With r2SCAN, we obtain for Si_{V} in TiAl3-type VPt3 (1 in 8) (remark: doubtful) a DOS within ~0.4 eV of EF of 0.833 states/eV per atom, a spin polarisation in the vicinity of the Fermi level of 24.14 %, a total magnetization of the cell of 5.809 μ_B and a largest local magnetic moment (spin contribution) of 1.384 μ_B. With PBEsol+DMFT, we obtain for LaRhSi2 in P21/m a maximum dynamically screened moment of a d shell in the paramagnetic state of 0.052 μ_B, a largest instantaneous d-electron local moment of 1.176 μ_B and a quasi-particle mass in units of the bare band mass of 1.036. Calculations on Ge_{Sb} in Pt4Pd3Sb in C2/m, #12 (1 in 4) with PBEsol (remark: doubtful: the average over energy may be far from the value at the Fermi level itself, and can even change the other way) yield a DOS within ~0.4 eV of EF of 0.982 states/eV per atom. With r2SCAN+rVV10, we obtain for Mn substituting for Ir (site 2 of 2) in Zr2CrIr2CuAl2 in P-4m2 (1 in 8) (remark: doubtful: it includes the strain energy of another functional's geometry) a substitution energy of 2.21 eV. With SevenNet-0 (machine-learned potential), we obtain for LiAg3ZrSe4 in P-43m a longitudinal wave speed cL in a polycrystal of 2.986 km/s, an aggregate shear-wave velocity VS of 1.450 km/s and a ΘD (elastic) of 161.2 K. Calculations on RbK5P2 in P3m1, #156 with PBEsol yield a polycrystalline shear modulus in the Voigt-Reuss-Hill approximation of 6.67 GPa, a Young's modulus (Voigt–Reuss–Hill average) of 17.43 GPa, an elastic stiffness constant C11 of 25.30 GPa, an elastic stiffness constant C12 of 14.33 GPa and an elastic stiffness constant C13 of 5.72 GPa. With r2SCAN, we obtain for Va_{Hf}^{0} in orthorhombic perovskite CaHfO3 (40-atom cell) a calculated largest gap near EF of 3.973 eV and a calculated energy separation between the highest filled and lowest empty states of 0.000 eV. With HSE06, we obtain for Fe_{Pd} in Pd3Se8 in R-3, #148 (1 in 9) a DOS within ~0.4 eV of EF of 0.392 states/eV per atom.